Simulation summary

According to r2SCAN meta-GGA, Cs2HNiO5P (P21/m, no. 11) has a volumetric mass density of 4.24 g/cc, a formation energy with respect to competing phases of 30 meV per atom and an atomization energy per atom of 4.54 eV/atom.
According to r2SCAN+rVV10, AgBa4BiTe2 (I4/mmm, no. 139) has a volumetric mass density of 5.36 g/cc and an atomization energy per atom of 3.82 eV/atom.
At the r2SCAN+U level, AsCuFeO5 (C2/c, no. 15) shows a volumetric mass density of 4.95 g/cc and a formation energy with respect to competing phases of 27 meV per atom.
According to r2SCAN+U, NiO2 (Pnnm, no. 58) (NSP calculation) has a volumetric mass density of 5.88 g/cc and a total DOS at the Fermi energy of 0.107 per eV per atom.
According to r2SCAN meta-GGA, F6LuY (P21/m, no. 11) has a volumetric mass density of 6.69 g/cc, a formation energy with respect to competing phases of 1 meV per atom and an atomization energy per atom of 6.15 eV/atom.
In the lab, AlF4Tl (P4/mmm) shows a density of 6.09 g/cm³ (tetragonal). At the r2SCAN+rVV10 level, AlF4Tl (P4/mmm, no. 123) shows a volumetric mass density of 6.19 g/cc, a formation energy with respect to competing phases of 10 meV per atom and an atomization energy per atom of 4.89 eV/atom.
According to r2SCAN+U, NaVWSbO8 (P2) has a volumetric mass density of 6.22 g/cc.
At the r2SCAN meta-GGA level, Ag3GdMg4Pd2 (I4/m, no. 87) shows a volumetric mass density of 7.11 g/cc, a formation energy with respect to competing phases of 45 meV per atom, an atomization energy per atom of 3.16 eV/atom and a total DOS at the Fermi energy of 0.33 per eV per atom.
According to DFT (PBE), Er2PtRh (P4/mmm, no. 123) has a volumetric mass density of 13.02 g/cc, a formation energy with respect to competing phases of 35 meV per atom and a total DOS at the Fermi energy of 0.50 per eV per atom.
At the r2SCAN+rVV10 level, NbO3Rb (P4/mbm, no. 127) shows a volumetric mass density of 5.56 g/cc and an atomization energy per atom of 5.99 eV/atom.
According to r2SCAN meta-GGA, Ge5IrLi10O18 (P2/c, no. 13) has a volumetric mass density of 4.93 g/cc, a formation energy with respect to competing phases of 31 meV per atom, an atomization energy per atom of 4.68 eV/atom and a total DOS at the Fermi energy of 0.05 per eV per atom.
At the r2SCAN meta-GGA level, Ba2MgPoO6 (Fm-3m) shows a volumetric mass density of 7.03 g/cc, a formation energy with respect to competing phases of -71 meV per atom and an atomization energy per atom of 4.79 eV/atom.
According to r2SCAN meta-GGA, Cs2PtP2 (C2/m) has a volumetric mass density of 4.92 g/cc, a formation energy with respect to competing phases of 149 meV per atom, an atomization energy per atom of 3.30 eV/atom and a total DOS at the Fermi energy of 0.28 per eV per atom.
At the DFT (PBE) level, H6Sr2Ti (P-3m1, no. 164) shows a volumetric mass density of 3.45 g/cc, a formation energy with respect to competing phases of 140 meV per atom, an atomization energy per atom of 2.84 eV/atom and a total DOS at the Fermi energy of 0.36 per eV per atom.
According to DFT (PBE), Be2Li10O7 (P-1, no. 2) has a volumetric mass density of 2.11 g/cc, a formation energy with respect to competing phases of 45 meV per atom and an atomization energy per atom of 4.37 eV/atom.
At the DFT (PBE) level, HgNp (P4/mmm, no. 123) shows a volumetric mass density of 15.23 g/cc, an atomization energy per atom of 2.48 eV/atom and a total DOS at the Fermi energy of 1.91 per eV per atom.